Task: estimate the PBEsol+SOC result for intermetallic Mg$_5$TiAl$_2$ (C222) (remark: doubtful: it includes the strain energy of another functional's geometry).
Answer: energy of mixing from Ti3Al and Mg3Al in the I4/mmm structure 72.17 meV/atom